Relaxed structures from a DFT study of Ga on P's site at the B core of the 30° Shockley partial in BP (F-43m)

They can include metastable forms and reference structures, such as a clean host or a free molecule. Learned potentials proposed many of the starting structures, and made any amorphous part.

The defect in the dipole's cell (B288GaP287, charge +2), relaxed in r2SCAN with forces of up to 0.12 eV/Å left:
576
Lattice="17.1489 -15.7539 0.7958 16.2748 15.7539 -0.6512 0 0 12.8304" pbc="T T T"
B 10.005 5.538 -0.208
P 10.009 7.523 -0.239
B 11.878 8.181 -0.152
B 22.994 8.189 -0.199
P 13.769 4.907 -0.102
P 19.333 4.911 -0.087
B 15.622 5.559 -0.083
B 21.171 5.571 -0.131
P 15.607 7.524 -0.094
P 21.154 7.526 -0.138
B 17.459 8.175 -0.092
P 17.467 10.139 -0.067
P 11.897 10.159 -0.13
B 13.772 10.803 -0.07
B 19.316 10.79 -0.087
P 17.541 2.289 -0.018
B 13.815 2.942 -0.05
B 19.376 2.949 -0.045
P 13.835 12.77 0.009
P 19.341 12.753 -0.033
B 15.7 13.431 0.022
P 10.332 -0.368 0.145
P 15.789 -0.333 0.083
B 12.125 0.313 0.074
B 17.62 0.325 0.061
B 10.366 -2.344 0.242
B 21.476 -2.281 0.211
P 23.423 -5.552 0.36
B 8.578 -5.027 0.377
B 25.292 -4.875 0.446
P 8.578 -3.115 0.373
P 25.319 -2.866 0.398
P 6.718 -5.629 0.467
B 4.904 -2.349 0.573
B 27.229 -2.242 0.743
P 4.956 -0.354 0.705
B 3.174 0.332 0.789
P 32.969 -0.337 0.932
B 31.153 0.339 0.98
P 3.363 2.309 0.961
B 5.263 2.95 1.034
P 27.378 -0.277 1.096
P 5.305 4.921 1.103
B 27.604 3.029 1.232
P 27.62 4.97 1.26
B 7.187 5.548 1.258
B 9.07 8.207 1.325
P 9.143 2.238 1.431
P 25.771 2.398 1.41
P 10.962 4.895 1.427
B 23.936 5.609 1.37
P 23.923 7.549 1.378
B 11.001 2.925 1.491
B 22.143 2.963 1.496
P 16.557 4.906 1.529
P 22.106 4.926 1.458
B 12.823 5.558 1.483
B 18.403 5.56 1.517
P 12.814 7.529 1.468
P 18.385 7.521 1.507
B 14.676 8.178 1.507
B 20.23 8.174 1.477
P 14.69 10.146 1.534
P 20.23 10.129 1.497
B 16.55 10.799 1.548
P 7.673 -0.543 1.598
B 20.404 0.331 1.635
P 14.76 2.287 1.579
P 20.317 2.297 1.556
B 16.603 2.943 1.574
P 16.596 12.765 1.613
B 18.449 13.424 1.599
B 16.825 -12.771 1.75
P 13.023 -0.343 1.71
P 18.573 -0.33 1.667
P 24.083 -0.275 1.662
B 9.382 0.29 1.716
B 14.853 0.323 1.678
P 14.969 -13.432 1.761
P 16.869 -10.806 1.809
B 18.73 -10.155 1.826
P 18.746 -8.187 1.849
B 15.037 -7.53 1.844
P 15.02 -5.57 1.832
B 16.867 -4.914 1.82
P 11.287 -2.979 1.847
P 16.822 -2.952 1.771
B 13.111 -2.306 1.787
B 18.669 -2.294 1.767
B 13.188 -10.138 1.856
P 13.191 -8.183 1.873
B 20.609 -7.538 1.889
P 20.602 -5.566 1.87
B 11.32 -4.938 1.886
B 22.464 -4.906 1.928
P 22.435 -2.934 1.855
B 24.284 -2.229 1.923
P 24.354 -8.213 2.031
B 9.498 -7.563 1.967
P 9.49 -5.621 1.974
B 7.648 -2.438 1.965
B 25.769 0.54 1.985
P 26.236 -5.553 2.098
B 5.798 -4.982 2.094
P 5.809 -3.038 2.128
B 28.117 -4.924 2.255
P 28.162 -2.95 2.332
B 6.026 0.294 2.279
B 30.063 -2.312 2.406
P 2.267 -0.343 2.376
B 0.451 0.332 2.424
P 30.247 -0.334 2.567
B 28.467 0.341 2.645
P 6.213 2.258 2.63
P 28.515 2.335 2.781
B 8.13 2.865 2.942
P 8.132 4.868 2.905
B 26.7 5.619 2.883
B 24.841 3.117 2.974
P 24.84 5.018 2.97
B 10.004 5.546 2.994
P 10.004 7.537 2.964
B 23.001 8.182 3.008
P 11.959 2.274 3.141
P 23.056 2.337 3.105
P 13.766 4.905 3.106
P 19.338 4.91 3.118
B 15.621 5.559 3.125
B 21.177 5.571 3.074
P 15.606 7.524 3.114
P 21.157 7.526 3.067
B 11.875 8.187 3.056
B 17.46 8.176 3.116
P 17.469 10.141 3.14
P 11.89 10.165 3.08
B 13.764 10.806 3.139
B 19.321 10.792 3.12
B 23.092 0.359 3.21
P 17.547 2.289 3.187
B 13.811 2.939 3.16
B 19.382 2.948 3.16
P 13.81 12.774 3.212
P 19.358 12.757 3.173
B 15.681 13.43 3.23
P 17.727 -13.437 3.345
P 15.804 -0.332 3.285
P 21.305 -0.317 3.271
B 12.066 0.312 3.303
B 17.636 0.326 3.263
B 14.075 -12.76 3.389
B 19.599 -12.777 3.367
P 14.103 -10.799 3.441
P 19.651 -10.811 3.431
B 15.952 -10.148 3.423
P 15.962 -8.184 3.444
B 17.815 -7.533 3.448
P 17.801 -5.568 3.434
B 14.091 -4.919 3.436
P 14.048 -2.958 3.391
P 19.61 -2.95 3.395
B 15.882 -2.296 3.363
B 21.456 -2.28 3.414
P 10.231 -0.374 3.375
B 21.525 -10.168 3.491
P 10.427 -8.198 3.548
P 21.546 -8.191 3.509
B 12.267 -7.535 3.488
P 12.253 -5.582 3.478
B 19.655 -4.915 3.453
B 10.351 -2.33 3.454
B 23.417 -7.541 3.6
P 23.421 -5.552 3.567
B 8.553 -4.962 3.591
P 8.539 -3.001 3.589
P 25.311 -2.877 3.604
P 6.717 -5.623 3.676
B 25.294 -4.873 3.656
B 4.937 -2.352 3.779
B 27.235 -2.264 3.926
P 5.077 -0.373 3.887
B 25.799 0.533 3.874
B 3.247 0.322 3.968
P 27.475 -0.297 4.195
P 32.943 -0.337 4.16
B 31.123 0.336 4.211
P 3.376 2.302 4.161
B 5.27 2.941 4.23
P 5.309 4.917 4.306
B 27.616 3.03 4.408
P 25.792 2.392 4.474
P 27.625 4.97 4.458
B 7.189 5.547 4.462
B 9.067 8.21 4.535
P 9.117 2.229 4.647
P 10.956 4.893 4.632
B 23.933 5.612 4.603
P 23.923 7.551 4.602
B 10.988 2.917 4.699
B 22.133 2.978 4.71
P 16.559 4.906 4.735
P 22.1 4.934 4.673
B 12.82 5.555 4.69
B 18.404 5.559 4.723
P 12.811 7.528 4.673
P 18.384 7.52 4.714
B 14.675 8.178 4.713
B 20.229 8.17 4.684
P 14.688 10.146 4.739
P 20.228 10.125 4.707
P 24.177 -0.264 4.755
P 14.764 2.287 4.783
P 20.31 2.3 4.772
B 16.606 2.943 4.78
B 16.549 10.798 4.753
P 16.592 12.764 4.813
B 18.451 13.423 4.801
P 13.041 -0.342 4.9
P 18.56 -0.329 4.889
B 14.865 0.323 4.873
B 20.384 0.335 4.861
P 14.962 -13.433 4.974
B 16.82 -12.771 4.963
P 16.866 -10.806 5.019
B 18.728 -10.154 5.035
P 15.02 -5.569 5.041
B 16.865 -4.914 5.029
P 11.291 -2.98 5.047
P 16.815 -2.951 4.979
B 13.116 -2.306 4.989
B 18.654 -2.294 4.974
B 9.274 0.279 4.985
B 13.19 -10.137 5.06
P 13.192 -8.183 5.08
P 18.746 -8.185 5.057
B 15.037 -7.53 5.052
B 20.609 -7.534 5.097
P 20.603 -5.562 5.077
B 11.322 -4.939 5.088
B 22.467 -4.897 5.132
P 22.435 -2.921 5.057
B 24.297 -2.22 5.093
P 24.353 -8.213 5.237
B 9.498 -7.563 5.164
P 9.491 -5.622 5.162
P 26.227 -5.548 5.313
B 5.793 -4.987 5.306
B 7.622 -2.431 5.262
P 5.797 -3.045 5.354
B 28.106 -4.919 5.471
P 28.139 -2.942 5.548
B 30.035 -2.308 5.618
P 2.294 -0.345 5.562
B 0.475 0.331 5.612
B 5.911 0.312 5.552
P 7.612 -0.538 5.664
P 30.156 -0.324 5.8
B 28.312 0.36 5.878
P 6.188 2.27 5.852
P 28.467 2.339 5.992
P 8.127 4.871 6.114
B 26.705 5.609 6.088
B 8.119 2.874 6.154
B 24.9 2.966 6.17
P 24.871 4.938 6.172
B 10.003 5.541 6.2
P 10.006 7.53 6.166
B 22.994 8.189 6.216
P 11.968 2.276 6.343
P 23.073 2.33 6.297
P 13.769 4.907 6.312
P 19.333 4.911 6.327
B 15.623 5.559 6.331
B 21.171 5.573 6.284
P 15.606 7.524 6.321
P 21.154 7.527 6.277
B 11.875 8.184 6.262
B 17.46 8.175 6.323
P 17.466 10.139 6.348
P 11.888 10.162 6.285
B 13.762 10.804 6.344
B 19.316 10.789 6.328
B 23.209 0.386 6.378
P 17.541 2.29 6.397
B 13.816 2.942 6.365
B 19.376 2.95 6.369
P 13.804 12.77 6.41
P 19.341 12.752 6.382
B 15.684 13.431 6.434
P 17.736 -13.438 6.547
P 15.789 -0.333 6.498
P 21.366 -0.313 6.455
B 12.126 0.313 6.489
B 17.62 0.325 6.476
B 14.051 -12.768 6.598
B 19.606 -12.78 6.569
P 14.094 -10.803 6.649
P 19.654 -10.813 6.636
B 15.947 -10.151 6.631
P 17.802 -5.567 6.641
B 14.087 -4.919 6.644
P 14.043 -2.957 6.601
P 19.601 -2.945 6.593
B 15.879 -2.297 6.574
B 21.441 -2.28 6.606
P 10.333 -0.367 6.56
B 21.527 -10.172 6.695
P 15.96 -8.186 6.652
P 21.546 -8.193 6.715
B 12.264 -7.537 6.695
B 17.814 -7.533 6.656
P 12.248 -5.581 6.687
B 19.657 -4.912 6.66
B 10.367 -2.344 6.657
P 10.421 -8.196 6.754
B 23.416 -7.541 6.807
P 23.417 -5.55 6.774
B 8.578 -5.026 6.793
P 8.579 -3.115 6.789
P 25.272 -2.851 6.815
P 6.719 -5.628 6.883
B 25.282 -4.862 6.872
B 4.904 -2.349 6.988
P 4.956 -0.354 7.12
B 27.193 -2.252 7.152
B 3.174 0.331 7.203
P 32.962 -0.338 7.346
B 31.145 0.335 7.39
P 3.363 2.308 7.376
B 5.262 2.948 7.448
P 27.362 -0.283 7.508
P 5.304 4.919 7.518
B 27.6 3.027 7.643
P 27.619 4.969 7.672
B 7.185 5.545 7.672
B 9.071 8.191 7.735
P 9.142 2.24 7.845
P 25.766 2.397 7.82
P 10.961 4.899 7.838
B 23.935 5.609 7.785
P 23.923 7.55 7.793
B 11 2.926 7.904
B 22.14 2.97 7.91
P 16.558 4.906 7.944
P 22.104 4.93 7.876
B 12.823 5.558 7.897
B 18.403 5.56 7.932
P 12.813 7.53 7.881
P 18.385 7.521 7.923
B 14.675 8.179 7.92
B 20.23 8.173 7.893
P 14.688 10.147 7.947
P 20.23 10.128 7.913
P 7.673 -0.542 8.012
P 24.054 -0.251 8.037
B 20.403 0.336 8.048
P 14.76 2.287 7.994
P 20.314 2.3 7.973
B 16.604 2.943 7.99
B 16.549 10.798 7.961
P 16.589 12.765 8.023
B 18.446 13.423 8.012
P 13.024 -0.342 8.126
P 18.572 -0.328 8.083
B 9.383 0.29 8.131
B 14.854 0.323 8.094
P 14.967 -13.433 8.173
B 16.824 -12.773 8.164
P 16.868 -10.807 8.224
B 18.729 -10.156 8.241
P 15.02 -5.569 8.248
B 16.867 -4.914 8.236
P 16.82 -2.95 8.189
P 22.402 -2.918 8.238
B 13.112 -2.306 8.203
B 18.665 -2.292 8.181
B 13.187 -10.139 8.27
P 13.19 -8.184 8.288
P 18.745 -8.187 8.263
B 15.037 -7.53 8.259
B 20.609 -7.538 8.304
P 20.604 -5.564 8.285
B 11.32 -4.938 8.301
B 22.468 -4.897 8.341
P 11.287 -2.979 8.263
B 24.185 -2.167 8.252
P 24.352 -8.215 8.444
B 9.498 -7.563 8.382
P 9.49 -5.62 8.389
B 7.648 -2.438 8.38
B 25.758 0.534 8.39
P 26.226 -5.565 8.519
B 5.798 -4.983 8.509
P 5.81 -3.038 8.543
B 28.107 -4.931 8.68
B 6.026 0.294 8.693
P 28.119 -2.959 8.753
B 30.058 -2.306 8.828
P 2.266 -0.343 8.79
B 0.448 0.33 8.836
P 30.24 -0.334 8.984
P 6.213 2.258 9.045
B 28.459 0.347 9.05
P 28.512 2.339 9.191
P 8.132 4.868 9.32
B 26.701 5.618 9.297
B 8.13 2.864 9.358
B 24.843 3.116 9.387
P 24.84 5.017 9.384
B 10.005 5.542 9.409
P 10.006 7.533 9.379
B 23.001 8.181 9.425
P 23.056 2.34 9.52
P 13.766 4.906 9.52
P 19.337 4.91 9.535
B 15.621 5.559 9.539
B 21.177 5.569 9.492
P 15.606 7.524 9.528
P 21.157 7.526 9.485
B 11.877 8.183 9.471
B 17.46 8.176 9.53
P 11.894 10.162 9.496
B 19.321 10.792 9.534
B 23.091 0.359 9.617
P 11.959 2.275 9.556
P 17.547 2.29 9.604
B 13.811 2.939 9.575
B 19.383 2.948 9.577
P 17.469 10.141 9.554
B 13.766 10.804 9.554
P 13.809 12.771 9.628
P 19.357 12.757 9.586
B 15.684 13.431 9.644
P 15.805 -0.332 9.702
P 21.302 -0.313 9.686
B 12.066 0.312 9.718
B 17.638 0.325 9.68
P 17.726 -13.439 9.758
B 14.076 -12.761 9.802
B 19.598 -12.78 9.782
P 19.649 -10.813 9.846
B 15.953 -10.148 9.837
P 17.803 -5.567 9.849
P 14.049 -2.958 9.808
P 19.612 -2.948 9.812
B 15.884 -2.296 9.781
B 21.461 -2.273 9.82
P 10.231 -0.374 9.79
P 14.102 -10.799 9.855
B 21.521 -10.175 9.906
P 15.962 -8.184 9.859
P 21.541 -8.198 9.924
B 12.267 -7.535 9.903
B 17.817 -7.532 9.863
P 12.252 -5.581 9.894
B 14.091 -4.919 9.851
B 19.66 -4.913 9.868
Ga 25.342 -2.883 9.863
B 10.351 -2.33 9.869
P 10.426 -8.198 9.962
B 23.407 -7.556 10.015
P 23.43 -5.564 9.979
B 8.553 -4.962 10.006
P 8.539 -3.001 10.005
P 6.716 -5.623 10.092
B 25.3 -4.99 10.103
B 4.937 -2.352 10.192
P 5.077 -0.372 10.301
B 25.817 0.537 10.272
B 27.375 -2.21 10.425
B 3.246 0.321 10.382
P 27.5 -0.283 10.633
P 32.944 -0.337 10.574
B 31.123 0.336 10.626
P 3.375 2.302 10.575
B 5.269 2.939 10.646
P 5.308 4.915 10.721
B 27.622 3.034 10.823
P 25.797 2.393 10.887
P 27.626 4.973 10.873
B 7.189 5.543 10.879
P 10.956 4.892 11.05
B 23.935 5.609 11.019
P 23.923 7.55 11.018
B 9.077 8.189 10.964
P 24.203 -0.267 11.142
P 9.117 2.229 11.062
B 10.988 2.917 11.115
B 22.138 2.968 11.131
P 22.103 4.929 11.092
B 12.82 5.554 11.105
B 18.404 5.56 11.138
P 12.813 7.526 11.089
P 18.384 7.52 11.13
B 14.676 8.177 11.128
B 20.229 8.171 11.1
P 20.227 10.126 11.122
P 14.763 2.287 11.199
P 20.312 2.298 11.19
B 16.606 2.943 11.196
P 16.558 4.907 11.151
P 14.692 10.145 11.154
B 16.552 10.798 11.168
P 16.596 12.764 11.228
B 18.453 13.424 11.214
P 13.041 -0.342 11.315
P 18.563 -0.329 11.307
B 14.864 0.323 11.288
B 20.388 0.333 11.278
P 14.961 -13.432 11.389
B 16.821 -12.771 11.378
P 16.866 -10.806 11.434
B 18.728 -10.154 11.45
B 16.867 -4.914 11.444
P 16.82 -2.951 11.398
B 13.115 -2.306 11.404
B 18.664 -2.294 11.393
B 9.274 0.279 11.4
B 13.192 -10.135 11.475
P 13.192 -8.182 11.495
P 18.746 -8.185 11.472
B 15.038 -7.529 11.467
B 20.611 -7.536 11.512
P 15.02 -5.569 11.456
P 20.607 -5.561 11.491
B 11.322 -4.939 11.503
B 22.48 -4.908 11.549
P 11.291 -2.98 11.463
P 22.465 -2.927 11.451
B 9.499 -7.564 11.579
P 9.491 -5.623 11.578
P 24.355 -8.217 11.653
P 26.236 -5.576 11.723
B 5.792 -4.987 11.721
B 7.622 -2.431 11.677
B 24.269 -2.145 11.674
P 5.796 -3.045 11.769
B 28.116 -4.927 11.884
P 28.189 -2.946 11.981
P 2.295 -0.344 11.976
B 0.477 0.332 12.028
B 5.911 0.312 11.967
B 30.076 -2.306 12.058
P 7.612 -0.538 12.079
P 30.169 -0.322 12.221
B 28.326 0.378 12.304
P 6.188 2.27 12.267
P 28.471 2.348 12.412
P 8.128 4.87 12.531
B 26.707 5.608 12.504
B 8.119 2.873 12.57
B 24.908 2.962 12.588
P 24.874 4.936 12.588
P 23.088 2.314 12.716
B 23.224 0.35 12.817
P 11.968 2.276 12.759
P 21.377 -0.321 12.871
P 17.736 -13.438 12.962
B 14.057 -12.764 13.015
B 19.607 -12.78 12.984
B 15.95 -10.149 13.046
P 14.044 -2.957 13.016
P 19.619 -2.95 13.012
B 15.879 -2.297 12.989
P 14.096 -10.801 13.065
P 19.654 -10.812 13.051
B 21.527 -10.172 13.111
P 15.961 -8.185 13.067
P 21.547 -8.193 13.131
B 12.265 -7.537 13.111
B 17.816 -7.533 13.071
P 12.248 -5.581 13.102
P 17.803 -5.567 13.056
B 14.087 -4.919 13.059
B 19.66 -4.915 13.075
P 10.422 -8.197 13.17
B 23.418 -7.544 13.223
